Task: estimate the SevenNet-l3i5 (machine-learned potential) result for Sb2B3N5 [R3m] (+2% uniaxial strain along [0001]).
Answer: mean atomic volume 10.3 Å^3/atom

Q: What does PBE give for hexagonal AsCd [#186]?
A: The mean atomic volume is 27.3 Å^3/atom.